GaB2P3 [P3m1]
functional: GGA-PBEsol
remark: without LO-TO splitting
highest optical phonon frequency at Γ: 750 cm^-1

TiPt3S3Se5 [Pm], at the lattice parameters of ZrPt3S3Se5
functional: rVV10
remark: without LO-TO splitting
highest optical phonon frequency at Γ: 346 cm^-1

WPd3 [I4/mmm], pressurized to 5 GPa
functional: r²SCAN
remark: without LO-TO splitting
highest optical phonon frequency at Γ: 236 cm^-1

BeZnSi2Sb4 [I-4]
functional: GGA-PBEsol
remark: without LO-TO splitting
highest optical phonon frequency at Γ: 477 cm^-1

Pd2PtAu [P4/mmm], at the lattice parameters of Pd2CoAu
functional: GGA-PBEsol
remark: without LO-TO splitting
highest optical phonon frequency at Γ: 242 cm^-1

PdNiF6 [R-3], under +2.25% shear between [0001] and [11-20]
functional: GGA-PBEsol
remark: without LO-TO splitting
highest optical phonon frequency at Γ: 564 cm^-1

Cs2Ga2SeTe3 [C2]
functional: GGA-PBEsol
remark: without LO-TO splitting
highest optical phonon frequency at Γ: 228 cm^-1

AgGa2Si5 [C2/m]
functional: GGA-PBEsol
remark: without LO-TO splitting
highest optical phonon frequency at Γ: 261 cm^-1

SrAu2Si2 [I4/mmm]
functional: HSE
remark: doubtful; without LO-TO splitting
highest optical phonon frequency at Γ: 394 cm^-1

In2Ti2O7 [C2/m], biaxially strained by -3% in the (001) plane, cell otherwise fixed
functional: CAM-B3LYP+SOC
remark: without LO-TO splitting
highest optical phonon frequency at Γ: 968 cm^-1

HfCu [P4/nmm]
functional: r²SCAN
remark: without LO-TO splitting
highest optical phonon frequency at Γ: 177 cm^-1

YSeF [P-6m2]
functional: r²SCAN
remark: without LO-TO splitting
highest optical phonon frequency at Γ: 338 cm^-1